## bismuth tantalum niobium oxide BiTa8Nb7O40 (#8)
r2SCANh results
calculated band gap: 3.5 eV

## barium calcium silicide BaCaSi (#62)
r2SCAN meta-GGA results
net magnetic moment μ: 0.0 Bohr magnetons per atom

## Y3NiSb3 (P3m1)
r2SCAN meta-GGA results
net magnetic moment μ: 0.0 Bohr magnetons per atom

## scandium zirconium nitride Sc2ZrN3 (#71), (010) slab
r2SCAN meta-GGA results
work function φ: 2.1 eV

## nickel indium nitride Ni4In2N (#141)
r2SCAN meta-GGA results
volume: 12 Å^3/atom

## (10-11)-oriented InGeTe2 surface (#166)
r2SCAN+rVV10 results
work function φ: 4.3 eV

## Y4PoTe5 (#43)
r2SCAN+rVV10 results
mass density: 5.71 g/cm^3
E_hull (compound itself excluded from the hull): 0 meV/atom
cohesive energy E_c: 4.86 eV/atom

## Zr8Ti15GeO47 (#1)
r2SCAN meta-GGA results
volume: 11 Å^3/atom